Relaxed structures from a DFT study of interstitial O near the interface of HfO2/SiO2 on Si(110)

They can include metastable forms and reference structures, such as a clean host or a free molecule. Learned potentials proposed many of the starting structures, and made any amorphous part.

A periodic cell (H4Hf34O131Si122, charge +1, net moment 1 μB), relaxed in r2SCAN:
291
Lattice="10.8885 0 0 0 11.549 0 -0.6497 0.8591 35.8661" pbc="T T T"
Si 2.392 5.846 0.148
Si 8.014 5.992 0.245
Si 6.695 7.965 0.236
Si 2.54 9.861 0.229
Si 6.749 3.955 0.325
Si 1.172 7.908 0.301
Si 7.89 10.025 0.317
Si 2.573 2.13 0.442
Si 1.218 0.22 0.542
Si 6.482 0.369 0.505
Si 8.091 2.04 0.497
Si 1.091 3.937 0.514
Si 3.913 5.955 2.063
Si 5.294 7.898 2.162
Si 3.873 9.796 2.208
Si 9.317 9.845 2.248
Si 5.347 4.061 2.256
Si 9.324 5.973 2.251
Si 10.717 7.905 2.267
Si 5.167 0.199 2.384
Si 10.756 0.16 2.437
Si 9.424 2.092 2.402
Si 3.917 2.178 2.354
Si 10.687 4.045 2.429
Si 2.583 5.976 4.096
Si 6.602 7.888 4.141
Si 6.623 0.183 4.227
Si 7.975 2.11 4.244
Si 6.646 4.066 4.214
Si 7.997 5.984 4.191
Si 1.175 7.885 4.195
Si 2.557 9.784 4.182
Si 7.981 9.8 4.19
Si 1.235 0.183 4.292
Si 2.535 2.15 4.251
Si 1.195 4.084 4.294
Si 5.268 0.193 6.138
Si 10.711 0.188 6.148
Si 5.277 4.053 6.128
Si 3.898 5.973 6.081
Si 9.343 5.982 6.126
Si 5.269 7.88 6.081
Si 10.724 7.884 6.134
Si 3.919 9.812 6.116
Si 9.346 9.81 6.125
Si 3.917 2.135 6.152
Si 9.352 2.128 6.17
Si 10.714 4.059 6.212
Si 1.206 0.197 8.026
Si 7.983 5.973 8.04
Si 1.205 7.898 8.047
Si 6.604 7.891 8.01
Si 2.561 9.812 8.049
Si 7.968 9.806 8.045
Si 6.619 0.205 8.061
Si 2.558 2.128 8.073
Si 7.997 2.125 8.106
Si 1.184 4.05 8.148
Si 6.623 4.049 8.062
Si 2.563 5.956 8.055
Si 9.4 5.997 9.914
Si 5.246 7.889 9.93
Si 10.68 11.719 9.869
Si 3.874 2.141 10.032
Si 9.376 2.118 10.041
Si 5.299 4.027 10.012
Si 3.914 5.947 10.008
Si -0.151 7.914 9.963
Si 3.883 9.821 10.011
Si 9.329 9.816 9.967
Si 5.233 11.738 9.958
Si -0.17 4.065 10.102
Si 6.835 4.024 11.826
Si 8.085 5.993 11.814
Si 6.681 7.869 11.768
Si 1.097 11.734 11.757
Si 6.6 11.735 11.849
Si 2.354 2.165 11.864
Si 1.228 7.891 11.87
Si 8.017 9.808 11.934
Si 8.029 2.01 11.973
Si 2.561 5.965 11.964
Si 2.517 9.845 11.961
Si 1.072 4.12 12.137
Si 5.107 0.398 13.629
Si 3.801 2.326 13.63
Si 5.353 4.07 13.55
Si 5.371 7.965 13.675
Si -0.148 11.67 13.704
Si 4.045 5.995 13.801
Si 9.269 6.127 13.815
Si -0.063 7.843 13.794
Si 4.071 9.885 13.765
Si 9.458 9.695 13.851
Si 9.034 1.659 14.124
Si -0.243 4.324 14.222
O 9.72 3.046 14.594
O 1.193 0.365 14.679
H 5.797 0.656 14.892
H 8.305 6.283 14.938
O 6.346 8.239 14.959
O 3.257 2.783 15.148
O 5.604 3.954 15.216
O 0.84 7.807 15.196
O 8.047 1.19 15.334
O 3.485 5.476 15.287
O 8.686 9.381 15.273
O 3.826 9.627 15.377
O 0.514 4.607 15.658
Si 4.078 4.037 15.872
Si 7.232 9.139 15.964
O 6.673 10.645 16.21
Si 1.239 11.539 16.246
O 0.424 10.146 16.339
Si 0.912 8.625 16.587
Si 7.483 0.433 16.672
Si 3.437 9.899 16.911
O 2.706 11.349 16.883
O 0.477 1.102 17.066
Si 0.029 4.662 17.2
O 2.395 8.686 17.23
O 7.236 8.356 17.349
O 9.517 5.474 17.373
O 6.458 1.351 17.546
O 4.018 3.943 17.455
O 8.715 11.563 17.633
O -0.079 8.05 17.695
O -0.316 3.264 17.917
O 1.192 5.379 18.062
O 4.525 9.921 18.104
Si 0.5 1.974 18.402
Si 8.707 5.758 18.726
O 7.115 5.852 18.654
O 1.964 2.302 19.024
Si 6.49 1.791 19.12
O 9.021 7.324 19.236
Hf 6.885 7.913 19.22
O 7.306 3.147 19.312
Si 10.497 8.042 19.265
Hf 3.659 3.74 19.393
Hf 9.119 11.166 19.514
O -0.16 1.113 19.646
Si 1.325 5.643 19.676
O 4.807 7.915 19.673
Si 4.239 9.484 19.666
O 4.989 2.068 19.764
O 2.909 5.653 19.938
O 7.711 9.63 19.87
O 7.249 0.615 19.988
O 0.652 7.083 20.032
O 10.383 9.493 19.971
O 9.05 4.941 20.084
O 2.738 9.798 20.126
O 0.637 4.437 20.488
O 5.061 4.767 20.505
Hf 7.038 4.537 20.714
O 5.224 10.142 20.762
O 6.727 6.704 21.015
Hf 1.621 1.477 21.085
O 3.003 2.981 21.162
Hf 4.497 6.631 21.422
O 9.03 11.302 21.548
Hf 6.913 10.763 21.624
O 3.189 12.046 21.793
Hf 10.131 4.654 21.939
Hf 4.604 2.119 22.003
O 3.113 7.975 22.029
O 0.732 11.22 21.981
O 6.418 3.056 22.054
O 9.571 7.457 22.098
Hf 2.51 10.006 22.143
Hf 10.007 9.444 22.24
O 8.112 5.026 22.525
O 7.808 9.205 22.59
O 5.669 12.02 22.637
O 9.462 2.87 22.685
O 1.028 2.186 22.834
O 3.418 5.582 22.813
Hf 7.758 7.122 22.819
O 0.967 8.801 22.95
O 0.538 5.56 23.012
O 5.633 7.408 23.105
Hf 10.152 0.889 23.24
Hf 1.8 6.997 23.468
O 3.772 2.901 23.738
Hf 7.596 2.918 23.754
O 3.807 10.03 23.759
O 8.251 0.984 23.911
O 9.805 10.496 23.899
O 6.002 4.694 24.441
Hf 4.034 4.844 24.549
Hf 4.904 8.498 24.619
O 6.313 10.136 24.623
Hf 4.989 11.684 24.588
O 6.061 1.89 24.794
Hf 1.923 2.306 24.753
O 8.359 6.743 24.758
O 3.352 7.138 24.843
O 0.203 1.152 25.015
O 3.146 0.776 25.264
O 2.093 4.287 25.28
O 0.703 6.828 25.369
Hf 8.297 10.553 25.417
O 7.978 3.529 25.651
Hf 7.171 5.457 26.015
O 5.883 7.09 25.999
O 9.747 9.24 26.018
Hf 9.815 7.358 26.128
O 8.883 12.044 26.502
O 4.536 9.25 26.602
O 5.297 11.82 26.646
Hf 6.464 2.354 26.742
O 3.904 5.427 26.655
Hf 1.759 5.689 26.813
O 1.611 2.055 26.89
O 7.391 9.823 27.072
Hf -0.093 12.073 27.057
O 4.412 2.577 27.175
O 8.593 6.154 27.337
Hf 3.271 0.803 27.414
O 6.243 4.288 27.399
O 1.753 10.847 27.382
Hf 4.478 7.35 27.462
O 0.151 4.67 27.569
O 2.466 7.561 27.613
Hf 5.754 10.21 27.927
O -0.102 7.413 27.991
Hf 1.135 9.05 28.262
Hf 4.408 4.186 28.414
O 6.808 1.685 28.539
O -0.412 1.752 28.502
O 2.469 4.568 28.482
O -0.495 10.452 28.471
Hf 1.05 3.051 28.699
O 5.372 8.509 28.949
Hf 9.783 5.678 28.977
O 4.914 6.064 29.03
O 4.312 11.443 29.02
O 2.65 1.842 29.264
O 8.031 11.312 29.63
O 8.261 4.635 29.736
Si 9.488 10.632 29.811
Si 7.312 1.176 29.973
O 0.201 4.339 30.136
O 1.737 8.984 30.08
O 4.699 3.296 30.304
O 9.145 9.162 30.287
Hf 4.116 1.144 30.589
O 8.353 2.199 30.64
Hf 5.358 7.216 30.638
O 9.764 6.749 30.651
O 6.041 0.919 30.933
O -0.493 11.447 30.871
Si 8.177 3.752 31.078
O 7.226 7.497 31.07
Si 8.781 7.894 31.191
O 3.994 8.401 31.381
Si 2.399 8.486 31.487
O 0.423 2.297 31.63
Si 0.055 3.885 31.7
Si 5.195 4.047 31.703
O 4.816 5.591 31.715
O 6.792 3.907 31.891
O 1.801 7.03 31.883
Si -0.232 0.879 32.108
O 9.397 4.084 32.122
O 3.281 11.77 32.114
O 1.108 4.644 32.667
O 9.017 8.36 32.73
O 1.99 9.491 32.678
O 4.42 3.089 32.795
O 9.271 1.103 32.913
Si 2.269 11.018 33.122
O 0.842 11.769 33.109
Si 1.294 6.189 33.151
O -0.167 6.631 33.662
Si 9.586 7.688 34.057
Si 4.341 3.048 34.418
Si 8.947 1.147 34.48
O 2.281 6.403 34.452
O 2.748 10.948 34.691
O 8.124 2.487 34.901
O 2.797 3.059 34.905
O 5.098 4.398 34.937
O 8.419 6.892 34.853
H 5.134 8.796 34.918
O 8.163 11.325 34.882
O 5.019 1.681 34.988
O 10.243 8.839 34.994
O -0.533 1.255 35.229
H -0.517 4.615 35.253

A periodic cell (H4Hf34O131Si122), relaxed in r2SCAN:
291
Lattice="10.8885 0 0 0 11.549 0 -0.6497 0.8591 35.8661" pbc="T T T"
Si 2.364 5.854 0.157
Si 7.978 5.999 0.228
Si 6.662 7.97 0.231
Si 2.509 9.866 0.238
Si 6.717 3.959 0.312
Si 1.146 7.912 0.305
Si 7.859 10.029 0.315
Si 2.542 2.134 0.442
Si 1.188 0.225 0.54
Si 6.452 0.368 0.498
Si 8.054 2.043 0.484
Si 1.064 3.94 0.498
Si 3.882 5.962 2.063
Si 5.311 4.068 2.246
Si 9.284 5.977 2.232
Si 5.26 7.907 2.16
Si 3.841 9.8 2.208
Si 9.28 9.85 2.245
Si 10.673 7.913 2.256
Si 5.132 0.207 2.373
Si 10.715 0.17 2.425
Si 9.386 2.098 2.384
Si 3.883 2.182 2.358
Si 10.644 4.054 2.4
Si 2.536 5.986 4.087
Si 6.568 7.893 4.14
Si 6.588 0.189 4.211
Si 7.935 2.12 4.225
Si 6.608 4.072 4.207
Si 7.958 5.995 4.174
Si 1.132 7.89 4.18
Si 2.508 9.794 4.172
Si 7.943 9.81 4.187
Si 1.192 0.188 4.281
Si 2.488 2.162 4.255
Si 1.149 4.09 4.263
Si 5.211 0.205 6.105
Si 10.671 0.197 6.141
Si 9.311 2.131 6.146
Si 5.227 4.065 6.12
Si 3.856 5.982 6.068
Si 9.301 5.991 6.109
Si 5.219 7.895 6.071
Si 10.685 7.897 6.12
Si 3.877 9.816 6.094
Si 9.302 9.816 6.125
Si 3.869 2.143 6.16
Si 10.666 4.069 6.173
Si 1.182 0.197 8.01
Si 6.547 0.209 8.021
Si 2.523 5.967 8.042
Si 7.909 5.996 8.003
Si 1.18 7.915 8.025
Si 6.532 7.896 8.013
Si 2.541 9.828 8.04
Si 7.893 9.82 8.031
Si 2.523 2.139 8.107
Si 7.921 2.122 8.058
Si 1.153 4.053 8.088
Si 6.572 4.054 8.055
Si 9.345 6.031 9.845
Si 10.639 11.728 9.832
Si 9.328 2.104 9.949
Si 10.599 4.073 9.949
Si 10.662 7.958 9.896
Si 9.263 9.841 9.941
Si 5.205 11.769 9.948
Si 5.264 4.031 10.024
Si 3.85 5.925 10.02
Si 5.189 7.886 9.957
Si 3.861 9.833 10.013
Si 3.833 2.151 10.099
Si 1.06 11.72 11.724
Si 6.881 4.024 11.771
Si 2.304 5.922 11.849
Si 8.075 6.02 11.768
Si 1.123 7.914 11.803
Si 6.659 7.88 11.781
Si 6.616 11.789 11.803
Si 2.216 2.199 11.891
Si 2.466 9.843 11.942
Si 7.969 9.84 11.925
Si 8.101 2.043 11.951
Si 0.829 4.067 12.003
O 2.995 6.031 13.334
O 2.709 2.369 13.46
Si 5.221 0.397 13.652
Si 5.668 4.125 13.684
Si 5.425 8.067 13.738
Si 4.041 9.931 13.723
Si -0.144 11.701 13.7
Si 9.233 6.033 13.804
Si -0.126 7.824 13.768
Si 9.441 9.725 13.825
Si 9.215 1.899 14.11
Si 10.371 4.012 14.136
Si 4.162 2.425 14.207
Si 4.386 5.985 14.175
O 1.211 11.72 14.688
H 6.213 11.734 14.699
H 8.217 6.275 14.869
O 6.428 8.54 14.935
O 0.795 7.909 15.164
O 6.204 3.925 15.314
O 8.805 9.45 15.334
O 8.253 1.471 15.408
O 3.829 9.704 15.356
O 0.226 4.227 15.631
O 4.052 5.4 15.691
Si 4.681 3.886 16.017
Si 7.34 9.296 16.008
O 6.903 10.821 16.344
Si 1.246 11.52 16.279
Si 0.89 8.642 16.593
O 0.383 10.184 16.566
Si 7.689 0.65 16.707
Si 3.441 9.886 16.893
O 2.707 11.334 16.943
O 0.605 1.241 16.974
Si -0.129 4.496 17.18
O 2.402 8.664 17.181
O 9.406 5.378 17.363
O 7.248 8.428 17.351
O 6.597 1.495 17.576
O 4.515 3.675 17.592
O -0.052 7.96 17.685
O 8.909 11.784 17.688
O 1.077 5.245 17.965
O 10.444 3.172 18.054
O 4.542 9.874 18.081
Si 0.547 1.959 18.401
Si 8.67 5.747 18.733
O 7.079 5.877 18.686
O 2.008 2.363 19.005
Si 6.577 1.826 19.169
O 9.016 7.32 19.203
Hf 6.901 7.942 19.201
Si 10.521 7.98 19.252
O 7.372 3.185 19.414
Hf 3.731 3.703 19.397
Hf 9.211 11.141 19.509
O 0.002 1.01 19.636
Si 1.295 5.517 19.573
O 4.817 7.895 19.689
Si 4.268 9.471 19.651
O 2.886 5.547 19.771
O 5.083 2.028 19.856
O 7.791 9.639 19.851
O 7.344 0.622 19.989
O 0.638 6.957 19.989
O 10.449 9.429 19.973
O 9.05 4.991 20.117
O 2.784 9.807 20.142
O 0.635 4.349 20.476
O 5.065 4.793 20.58
O 5.302 10.13 20.704
Hf 7.047 4.571 20.78
O 6.764 6.743 21.042
Hf 1.676 1.475 21.089
O 3.066 2.952 21.176
Hf 4.559 6.66 21.463
O 9.107 11.303 21.54
Hf 6.969 10.774 21.588
O 3.231 12.029 21.819
Hf 10.16 4.648 21.93
Hf 4.658 2.097 22.029
O 3.139 7.973 22.034
O 0.777 11.204 22.005
O 6.449 3.066 22.105
O 9.615 7.458 22.116
Hf 10.057 9.441 22.24
Hf 2.542 10.004 22.156
O 8.144 5.038 22.564
O 7.842 9.221 22.578
O 5.718 11.986 22.644
O 9.499 2.867 22.694
O 1.066 2.166 22.84
O 3.438 5.588 22.817
Hf 7.801 7.144 22.829
O 0.574 5.545 23
O 1.002 8.793 22.965
O 5.66 7.408 23.13
Hf 10.191 0.878 23.241
Hf 1.825 6.986 23.467
O 3.792 2.901 23.761
Hf 7.644 2.908 23.774
O 3.841 10.024 23.773
O 8.289 0.977 23.911
O 9.832 10.485 23.904
O 6.01 4.701 24.465
Hf 4.044 4.838 24.555
Hf 4.925 8.496 24.648
Hf 5.026 11.667 24.602
O 6.343 10.118 24.654
O 6.091 1.879 24.796
Hf 1.953 2.296 24.763
O 8.366 6.768 24.778
O 3.367 7.141 24.852
O 0.232 1.141 25.022
O 3.179 0.764 25.275
O 2.104 4.281 25.291
O 0.712 6.812 25.37
Hf 8.329 10.54 25.427
O 7.994 3.53 25.67
Hf 7.181 5.461 26.026
O 5.894 7.094 26.026
O 9.792 9.243 26.037
Hf 9.834 7.357 26.14
O 8.903 12.037 26.505
O 4.552 9.257 26.623
Hf 6.471 2.356 26.748
O 3.911 5.429 26.665
O 5.33 11.819 26.66
Hf 1.767 5.684 26.822
O 1.631 2.047 26.899
O 7.419 9.808 27.084
Hf -0.071 12.069 27.061
O 4.421 2.576 27.177
O 8.609 6.15 27.344
Hf 3.292 0.794 27.425
O 6.25 4.294 27.407
O 1.768 10.844 27.392
Hf 4.483 7.353 27.481
O 0.162 4.66 27.575
O 2.473 7.563 27.617
Hf 5.786 10.208 27.947
O -0.085 7.399 27.999
Hf 1.138 9.048 28.268
Hf 4.418 4.186 28.42
O 6.816 1.699 28.546
O -0.401 1.751 28.502
O 2.477 4.564 28.491
O -0.489 10.454 28.475
Hf 1.061 3.046 28.71
Hf 9.789 5.667 28.987
O 4.913 6.064 29.044
O 5.386 8.509 28.964
O 4.331 11.443 29.03
O 2.658 1.832 29.273
O 8.02 11.309 29.619
O 8.261 4.632 29.743
Si 9.479 10.628 29.807
Si 7.312 1.178 29.978
O 0.202 4.33 30.142
O 1.738 8.981 30.083
O 4.704 3.295 30.304
O 9.128 9.154 30.264
Hf 4.117 1.142 30.609
O 8.358 2.198 30.64
O 9.766 6.751 30.647
Hf 5.356 7.209 30.657
O 6.045 0.919 30.941
O -0.512 11.445 30.87
Si 8.174 3.748 31.085
O 7.227 7.482 31.071
Si 8.78 7.894 31.188
O 3.988 8.397 31.385
Si 2.393 8.479 31.495
O 0.41 2.289 31.635
Si 0.051 3.878 31.711
Si 5.189 4.038 31.712
O 4.814 5.583 31.724
O 6.787 3.896 31.894
O 1.793 7.023 31.88
Si -0.252 0.872 32.115
O 9.393 4.084 32.125
O 3.271 11.76 32.116
O 1.103 4.644 32.669
O 9.015 8.376 32.716
O 1.982 9.486 32.68
O 4.399 3.074 32.784
O 9.248 1.094 32.909
Si 2.257 11.012 33.133
O 0.828 11.757 33.101
Si 1.276 6.193 33.157
O -0.195 6.631 33.636
Si 9.566 7.694 34.051
Si 4.312 3.041 34.416
Si 8.921 1.147 34.48
O 2.257 6.418 34.452
O 2.728 10.947 34.696
O 8.386 6.905 34.829
O 8.092 2.486 34.885
O 2.769 3.052 34.897
O 5.069 4.397 34.914
H 5.101 8.81 34.911
O 8.144 11.324 34.88
O 4.994 1.673 34.97
O 10.231 8.842 34.978
O -0.55 1.268 35.209
H -0.526 4.625 35.221

A periodic cell (H4Hf34O131Si122), relaxed in r2SCAN:
291
Lattice="10.8885 0 0 0 11.549 0 -0.6497 0.8591 35.8661" pbc="T T T"
Si 2.372 5.847 0.159
Si 7.988 5.992 0.233
Si 6.671 7.963 0.236
Si 2.518 9.86 0.241
Si 6.727 3.952 0.314
Si 1.155 7.905 0.307
Si 7.867 10.022 0.319
Si 2.552 2.126 0.44
Si 1.197 0.218 0.544
Si 6.462 0.362 0.505
Si 8.064 2.037 0.492
Si 1.073 3.933 0.505
Si 3.892 5.954 2.066
Si 5.322 4.061 2.246
Si 9.297 5.969 2.237
Si 5.27 7.899 2.165
Si 3.853 9.793 2.212
Si 9.29 9.841 2.249
Si 10.685 7.906 2.259
Si 5.144 0.199 2.381
Si 10.725 0.161 2.431
Si 9.397 2.089 2.392
Si 3.895 2.174 2.35
Si 10.656 4.046 2.41
Si 2.55 5.978 4.092
Si 6.58 7.883 4.145
Si 6.6 0.178 4.223
Si 7.947 2.111 4.234
Si 2.5 2.152 4.242
Si 6.622 4.064 4.205
Si 7.972 5.986 4.18
Si 1.146 7.882 4.183
Si 2.525 9.784 4.18
Si 7.955 9.8 4.192
Si 1.206 0.177 4.285
Si 1.163 4.082 4.274
Si 5.225 0.194 6.121
Si 10.684 0.185 6.144
Si 3.887 2.132 6.136
Si 5.242 4.056 6.114
Si 3.869 5.973 6.074
Si 9.318 5.98 6.115
Si 5.239 7.884 6.082
Si 10.698 7.888 6.122
Si 3.891 9.803 6.107
Si 9.315 9.806 6.129
Si 9.325 2.12 6.155
Si 10.681 4.059 6.188
Si 6.565 0.201 8.041
Si 6.591 4.043 8.044
Si 2.533 5.957 8.047
Si 7.937 5.975 8.016
Si 1.185 7.901 8.032
Si 6.561 7.883 8.023
Si 7.912 9.818 8.04
Si 1.193 11.735 8.014
Si 2.54 2.124 8.067
Si 7.945 2.113 8.074
Si 1.168 4.037 8.107
Si 2.55 9.815 8.052
Si 9.363 5.985 9.873
Si 10.643 7.944 9.888
Si 10.676 11.726 9.859
Si 3.858 2.137 10.028
Si 9.345 2.093 9.978
Si 5.276 4.022 10
Si 10.651 4.042 10.009
Si 3.867 5.919 10.017
Si 5.211 7.878 9.959
Si 3.876 9.82 10.024
Si 9.282 9.847 9.95
Si 5.231 11.749 9.979
Si 1.116 11.738 11.745
Si 6.842 4.007 11.788
Si 2.31 5.945 11.836
Si 8.071 5.989 11.787
Si 1.103 7.914 11.779
Si 6.693 7.872 11.773
Si 2.348 2.185 11.875
Si 6.627 11.762 11.864
Si 8.086 2.041 11.967
Si 2.479 9.817 11.956
Si 8.012 9.83 11.953
Si 0.919 4.031 12.068
O 2.981 6.206 13.312
Si 5.091 0.404 13.609
Si 3.818 2.362 13.641
Si 5.454 4.027 13.589
Si 5.478 8.027 13.736
Si 4.066 9.863 13.738
Si -0.121 11.754 13.7
Si 9.253 6.023 13.804
Si -0.1 7.809 13.775
Si 9.504 9.737 13.856
Si 9.207 1.92 14.109
Si 10.401 4.011 14.145
Si 4.351 5.999 14.16
O 1.25 0.369 14.666
H 5.82 0.581 14.868
H 8.247 6.237 14.886
O 6.502 8.483 14.92
O 3.357 2.812 15.2
O 5.821 3.697 15.223
O 0.833 7.84 15.166
O 8.246 1.512 15.412
O 8.847 9.46 15.354
O 3.862 9.639 15.374
O 0.239 4.232 15.642
O 3.943 5.454 15.667
Si 4.36 3.883 15.985
Si 7.36 9.314 15.981
O 6.878 10.847 16.194
Si 1.297 11.571 16.234
O 0.461 10.194 16.375
Si 0.915 8.652 16.555
Si 7.651 0.65 16.671
Si 3.455 9.892 16.898
O 2.752 11.357 16.895
O 0.576 1.182 17.034
Si -0.111 4.508 17.188
O 2.399 8.687 17.209
O 9.425 5.396 17.367
O 7.241 8.51 17.362
O 6.56 1.466 17.57
O 4.313 3.666 17.558
O -0.083 8.061 17.654
O 8.845 11.734 17.669
O 1.095 5.265 17.966
O 10.452 3.182 18.053
O 4.542 9.9 18.099
Si 0.521 1.951 18.427
Si 8.669 5.766 18.727
O 7.078 5.902 18.654
O 1.976 2.341 19.047
Si 6.545 1.824 19.158
O 9.014 7.34 19.189
Hf 6.889 7.954 19.192
Si 10.508 8.027 19.224
O 7.339 3.189 19.386
Hf 3.691 3.71 19.416
Hf 9.168 11.161 19.512
Si 1.295 5.567 19.571
O -0.06 1.03 19.666
O 4.809 7.91 19.688
Si 4.256 9.485 19.663
O 5.052 2.042 19.845
O 2.883 5.582 19.8
O 0.645 7.017 19.948
O 7.761 9.643 19.881
O 7.311 0.63 19.996
O 10.421 9.463 19.97
O 9.029 5 20.109
O 2.767 9.815 20.145
O 0.62 4.409 20.471
O 5.054 4.793 20.566
O 5.273 10.139 20.735
Hf 7.034 4.568 20.768
O 6.75 6.739 21.031
Hf 1.658 1.464 21.102
O 3.039 2.957 21.195
Hf 4.54 6.659 21.451
Hf 6.953 10.772 21.608
O 9.08 11.308 21.551
O 3.22 12.029 21.828
Hf 10.144 4.666 21.929
Hf 4.642 2.102 22.03
O 3.125 7.975 22.034
O 0.763 11.203 22.008
O 6.436 3.068 22.096
O 9.598 7.455 22.101
Hf 10.04 9.443 22.236
Hf 2.531 10.002 22.161
O 8.126 5.038 22.559
O 7.835 9.219 22.594
O 9.487 2.876 22.688
O 5.705 11.998 22.652
O 1.051 2.168 22.849
O 3.431 5.589 22.817
Hf 7.785 7.143 22.823
O 0.559 5.552 23.007
O 0.986 8.791 22.964
O 5.648 7.413 23.122
Hf 10.175 0.883 23.244
Hf 1.817 6.988 23.47
O 3.784 2.902 23.765
Hf 7.631 2.917 23.769
O 3.83 10.024 23.778
O 8.278 0.987 23.918
O 9.822 10.488 23.904
O 6.004 4.704 24.461
Hf 4.038 4.84 24.555
Hf 4.919 8.497 24.645
O 6.335 10.124 24.649
Hf 5.017 11.673 24.605
O 6.081 1.886 24.798
Hf 1.943 2.297 24.768
O 8.362 6.768 24.772
O 3.362 7.142 24.852
O 0.22 1.142 25.027
O 3.17 0.765 25.28
O 2.097 4.283 25.293
O 0.708 6.815 25.374
Hf 8.321 10.539 25.427
O 7.989 3.534 25.666
Hf 7.177 5.464 26.023
O 5.889 7.094 26.023
O 9.789 9.245 26.037
Hf 9.828 7.359 26.138
O 8.894 12.033 26.509
O 4.548 9.256 26.625
Hf 6.467 2.36 26.747
O 3.905 5.43 26.665
O 5.328 11.82 26.663
Hf 1.762 5.684 26.825
O 1.625 2.046 26.902
O 7.412 9.798 27.079
Hf -0.079 12.065 27.064
O 4.416 2.575 27.18
O 8.604 6.152 27.343
Hf 3.287 0.794 27.428
O 6.244 4.297 27.403
O 1.762 10.844 27.395
Hf 4.48 7.352 27.481
O 0.158 4.658 27.577
O 2.47 7.562 27.62
Hf 5.783 10.206 27.947
O -0.088 7.398 27.997
Hf 1.135 9.047 28.269
Hf 4.414 4.185 28.421
O -0.406 1.748 28.504
O 2.473 4.561 28.492
O -0.495 10.447 28.478
O 6.81 1.712 28.551
Hf 1.056 3.043 28.713
Hf 9.786 5.667 28.985
O 4.909 6.063 29.045
O 5.386 8.506 28.965
O 4.329 11.441 29.032
O 2.654 1.83 29.276
O 8.014 11.313 29.606
O 8.26 4.629 29.742
Si 9.469 10.626 29.807
Si 7.309 1.181 29.977
O 0.199 4.331 30.143
O 1.733 8.977 30.085
O 4.7 3.293 30.305
O 9.103 9.156 30.267
Hf 4.116 1.14 30.61
O 8.357 2.195 30.644
O 9.764 6.754 30.643
Hf 5.353 7.205 30.659
O 6.044 0.917 30.941
O -0.523 11.44 30.872
Si 8.174 3.747 31.085
O 7.223 7.472 31.084
Si 8.774 7.891 31.192
O 3.986 8.395 31.385
Si 2.391 8.475 31.496
O 0.407 2.286 31.63
Si 0.051 3.876 31.71
Si 5.188 4.035 31.713
O 4.809 5.579 31.725
O 6.786 3.897 31.893
O 1.794 7.018 31.882
Si -0.253 0.87 32.113
O 9.392 4.083 32.126
O 3.272 11.755 32.117
O 1.105 4.637 32.669
O 9.02 8.373 32.719
O 1.981 9.482 32.683
O 4.406 3.066 32.786
O 9.251 1.094 32.913
Si 2.257 11.009 33.133
O 0.829 11.754 33.096
Si 1.28 6.186 33.159
O -0.191 6.624 33.639
Si 9.572 7.69 34.053
Si 4.32 3.034 34.418
Si 8.929 1.141 34.486
O 2.261 6.409 34.453
O 2.73 10.944 34.695
O 8.393 6.901 34.833
O 8.102 2.481 34.894
O 2.775 3.047 34.893
O 5.078 4.39 34.916
H 5.11 8.802 34.917
O 8.151 11.317 34.884
O 5 1.668 34.979
O 10.24 8.837 34.98
O -0.541 1.257 35.212
H -0.522 4.621 35.232
